Computed values

6-cation-layer α-Al2O3(0001) slab (corundum, R-3c) in vacuum, Miller indices referred to a 4.8 × 4.8 × 13.0 Å cell, clean surface by r2SCAN+rVV10 (remark: not checked against measurements) -> surface stress σ_s parallel to the 4.75 Å side of the cell (+ tensile, − compressive) -4.46 N/m, surface stress τ transverse to the 4.75 Å unit-cell edge (τ > 0 tensile) -4.45 N/m, magnitude of the surface shear stress along the 4.75 Å cell edge 0.00 N/m